DFT results

- Nb3Tc in P4/mmm, (111) slab: r2SCAN meta-GGA WF 3.77 eV
- Mn4Co5Ga in P4/mmm, (101) slab: r2SCAN meta-GGA WF 3.91 eV
- Sr2NiGe3 in Fmmm, (111) slab, different surface termination, without spin polarization: DFT (PBEsol) WF 3.49 eV
- SrNiAl2 in Cmcm, (041) slab, spin polarisation off: r2SCAN meta-GGA WF 3.36 eV